Rh–ring bond cleavage in adsorbed Rh(cyclo[CH2CH2CHCHCH2CHCHCH]) on Rh(211), giving Rh* and cyclo[CH2CH2CHCHCH2CHCHCH]* / rev-vdW-DF2 (remark: the barrier may be too low, as DFT didn't follow the whole path; DFT didn't follow the whole path) / Rh-C separation at the saddle point for the dissociating bond: 2.87 Å / imaginary frequency of the transition state (magnitude, rigid slab): 46 cm-1 / Q_ads^TS (Bader, net): -0.10 e / zero-point energy correction to the forward activation energy: 0.00 eV